Calculated properties

HfSiTe (P4/ncc)
functional: r²SCAN+D4
barrier to sliding: 0.38 meV/Å²
barrier to sliding, at the harder gap if there are two: 0.38 meV/Å²

V2MgF12 (P2_1)
functional: r²SCAN+U+rVV10
barrier to sliding: 1.02 meV/Å²
barrier to sliding, at the harder gap if there are two: 1.02 meV/Å²

Na3C7H2 (P321)
functional: r²SCAN+rVV10
barrier to sliding: 0.15 meV/Å²
barrier to sliding, at the harder gap if there are two: 0.15 meV/Å²

Cu8Cs3Sb4 (C2/m)
functional: vdW-DF3-opt2
barrier to sliding: 0.17 meV/Å²
barrier to sliding, at the harder gap if there are two: 0.17 meV/Å²

Ti7KC26S14 (P3)
functional: r²SCAN+rVV10
barrier to sliding: 0.03 meV/Å²
barrier to sliding, at the harder gap if there are two: 0.03 meV/Å²

ordered Hf0.5Zr0.5Se2 (P2/m)
functional: r²SCAN+rVV10
barrier to sliding: 2.63 meV/Å²
barrier to sliding, at the harder gap if there are two: 2.63 meV/Å²